Simulation summary

[rev-vdW-DF2//r²SCAN+rVV10] pristine (100) surface of TiN, reaction [C2H6N]* + Ru(C6H6)(chd) → [C2H6N]Ru(C6H6)* + chd (Ru(C6H6)(chd) = (benzene)(1,3-cyclohexadiene)ruthenium) at a full inhibitor layer of bis(dimethylamino)dimethylsilane (bound by SiMe2(NMe2)2 → SiC4H12N* + C2H6N*; 1.1 per nm²), slab cell with a surface area of 1.78 nm² (remark: not checked against measurements; from a constrained structure, not a true saddle; the true top may be higher): transition-state energy relative to the separated reactants = 2.08 eV
[r2SCAN meta-GGA] wurtzite-type AlN with calcium substituted on 8.33% and silicon on 8.33% of the cation sites, (0001) film, ε_xx = ε_yy = +2%, single SQS cell (Al40Ca4Si4N48) (remark: not checked against measurements): unit-cell edge length a = 3.208 Å, c-axis length = 4.972 Å
[DLPNO-CCSD(T)/CBS//B3LYP-D4 plus ωB97M-V/SMD solvation] HF-induced scission of the Ge–O linkage of Ge(OH)3-OH in the aqueous phase, plus 3 explicit H2O, etchant conc. 1 M, proceeding associatively (remark: this method missed its lab check): ΔG‡ at 25 °C (maximum rise in G from the reactants or any prior minimum) = 52.2 kJ mol⁻¹, log10 of the Eyring rate constant per bond (s⁻¹) at 25 °C and 1 M etchant = 3.7
[DFT (PBEsol)] Mo(110), with half a layer of O in threefold hollows (2×1), band of the antisymmetric Mo-O stretch of O bonded to three Mo (the lower in wavenumber of 2 such; 8 modes per cell), 1.1 nm² cell (remark: such values missed their lab check in r2SCAN+rVV10): mean harmonic wavenumber weighted by IR intensity = 388 1/cm
[DFT-LDA] wurtzite-type ZnO with sodium substituted on 4.17% and aluminum on 4.17% of the cation sites, relaxed lattice parameters and positions (zero stress), one Zn44Na2Al2O48 SQS, no configurational averaging (remark: not checked against measurements): k_t² = 7.8 %
[optB88-vdW//rev-vdW-DF2] the reaction cod* → cyclo[CH2CH2CHCHCH2CHCHCH]* + H* on Rh(211), cod: 1,5-cyclooctadiene (remark: the same calculation in rev-vdW-DF2 missed its lab check): activation energy (E_a) relative to the adsorbed reactant state = 0.43 eV, transition-state energy relative to the gas-phase reactant = -2.26 eV
[transition-state theory on ωB97M-V//r²SCAN+rVV10] amorphous HfO2 with 6.7 OH/nm², reaction O-H* + HfCp(NMe2)3 → O-Hf(C5H5)(NMe2)2* + HNMe2 (HfCp(NMe2)3 = (cyclopentadienyl)tris(dimethylamido)hafnium) at a full inhibitor layer of methanesulfonic acid (bound by MeSO3H + OH* → CH3SO3* + H2O; 4.2 per nm²), A = 1.19 nm², P = 10 Pa (remark: not checked against measurements; a higher saddle may lie on the way; a product has no bond to the surface, and might desorb; a surface atom is drawn up, over an unknown barrier; an unconfirmed saddle; one patch of a glass that a learned potential made; with estimated vibrations): log10 of the site-normalised net rate (s⁻¹) at 150 °C, parallel reactions not considered = -27.2, log10 of the site-normalised net rate (s⁻¹) at 250 °C, parallel reactions not considered = -23.4, log10 of the site-normalised net rate (s⁻¹) at 350 °C, parallel reactions not considered = -20.8
[harmonic transition-state theory on rev-vdW-DF2] the reaction SiO* → O* + Si* on Si-terminated IrSi(011) (axes b < a < c) (remark: this method missed its lab check on barriers): lg(k_fwd/s⁻¹) at 200 °C = -4.3, lg(k_fwd/s⁻¹) at 300 °C = -1.3, lg(k_fwd/s⁻¹) at 400 °C = 0.8, log10 k_b (s⁻¹ per site, unit coverages) at 300 °C = 10.1, base-10 logarithm of the reactive sticking coefficient at 300 °C = 0.0
[dielectric-dependent r²SCAN hybrid on r²SCAN geometries] gallium(III) antimonide (F-43m), non-dissociated 60° dislocation, Burgers vector 1/2⟨110⟩, line along ⟨110⟩, glide plane (111), core structure: Ga core: glide set, with a 5/7 ring and a single period; Sb core: glide set, with a 5/7 ring and its core atoms paired along the line, dipole array with cores 21 Å apart (remark: not checked against measurements): E_core + E_el per unit length, mean of Ga and Sb cores = 0.811 eV/Å
[PBE0-D3(BJ)//ωB97X-D3(BJ)] the gas-phase addition WOCl4 + SiH4 → W(SiH3)(OH)Cl4 (remark: not checked against measurements): ΔH‡(298 K) relative to separated reactants on the singlet surface = 182.3 kJ mol⁻¹
[harmonic transition-state theory on optB88-vdW//rev-vdW-DF2] bond scission in SiBr2I2* yielding SiBrI2* + Br* on Si-terminated TiSi(210) (axes chosen so that b < c < a) (remark: the same calculation in rev-vdW-DF2 missed its lab check on barriers; an adsorbate has partly split; an earlier saddle may be higher; it probably has a faster way to split; the saddle is mainly another motion than the bond's breaking): lg(k_fwd/s⁻¹) at 200 °C = 11.4, lg(k_fwd/s⁻¹) at 300 °C = 11.6, lg(k_fwd/s⁻¹) at 400 °C = 11.7
[r²SCAN with a full core hole] a-In–Ga–Zn–O with cation ratio In:Ga:Zn = 1:1:4, O atom (neighbours Ga at 1.87 Å (which has 5 O), Zn at 2.00 Å (4 O), Zn at 2.04 Å (5 O), In at 2.32 Å (6 O)), defect-free, melt-quenched sample 1, broadened by 1 eV, energy scale aligned to the experimental peak of ZnO (remark: such values missed their lab check; a learned potential made the glass): onset energy of the oxygen K-edge NEXAFS spectrum at the 0.25 Mb level = 532.05 eV, center of mass of the O K-edge XAS spectrum between 528 and 548 eV = 538.84 eV, oxygen K-edge absorption peak energy (1st of 4 peaks) = 534.2 eV, O K-edge XAS peak position (peak 2 of 4) = 536.7 eV, O K-edge absorption peak energy (3rd of 4 peaks) = 539.9 eV, X-ray absorption peak energy E_p (O K edge, 4th of 4 peaks) = 542.9 eV
[optB88-vdW on rev-vdW-DF2 geometries] bare (100)-oriented copper surface, ordered monolayer of the alkyne C6H10 (R-C≡CH → RCC* + ½ H2, R = butyl), coverage 5.26 molecules nm⁻², 2 per surface cell (remark: this kind of calculation missed its lab check; such changes were mostly too negative; noisy by about 0.05 eV): coating-induced work function change = -1.92 eV
[PBE0-D3(BJ)//ωB97X-D3(BJ)] gas-phase dissociative ionization e⁻ + Ru(EtCp)Me → RuMe⁺ + EtCp + 2 e⁻ (remark: not checked against measurements; a ground state's spin is unsure): minimum energy thermochemically required for the reaction at 0 K = 11.21 eV
[ωB97M(2)//PBE0-D3(BJ)] the gas-phase reaction SiMe(NMe2)3 + H2O → Si(NMe2)3(OH) + CH4: heat of reaction at 298 K (ΔH, negative if exothermic) = -115.9 kJ mol⁻¹
[ωB97M-V//ωB97X-D3(BJ)] gas-phase dissociative ionization e⁻ + InCl3(OMe2) → InCl2(OMe2)⁺ + Cl + 2 e⁻ (remark: not checked against measurements): minimum energy thermochemically required for the reaction at 0 K = 10.90 eV